First-principles data

According to PBEsol, Si substituting for Ga in Cu2GaScO4 (space group P-3m1) (1 in 4) has an energy of substitution of -0.15 eV. At the r²SCAN level, a Bi substitutional on Sb (next to 8 Cu and 4 Ni) in Cu3Ni3Sb2 (space group P-4m2, #115) (1 in 8) (remark: doubtful: it includes the strain energy of another functional's geometry) shows an energy of substitution of 1.06 eV. At the PBEsol level, a Ga substitutional on Mg in Mg4TeO7 (space group F-43m, #216) (1 in 8) (remark: doubtful) shows an energy of substitution of 1.09 eV. According to PBEsol, a N substitutional on O (site 2 of 5) in YLa5O9 (space group R3, #146) (1 in 18) (remark: doubtful: it includes the strain energy of another functional's geometry) has an energy of substitution of 5.44 eV. At the PBEsol level, an Al substitutional on Zn (site 2 of 3) in Zn3CdO4 (space group R3m, #160) (1 in 12) (remark: doubtful: it includes the strain energy of another functional's geometry) shows an energy of substitution of -3.31 eV. According to SevenNet-l3i5 (machine-learned potential), a P substitutional on Se in TiZrCSe (space group R3m, #160) (1 in 7) has an energy of substitution of 0.10 eV. At the PBE level, an Al substitutional on Si (12-fold site) in TiSi2 (titanium disilicide) (space group C2/c, #15) (1 in 20) (remark: doubtful: it includes the strain energy of another functional's geometry) shows an energy of substitution of 0.09 eV. At the SevenNet-0+D3(BJ) (machine-learned potential) level, a F substitutional on O in xenotime yttrium(III) phosphate (1 in 24) shows an energy of substitution of 1.47 eV.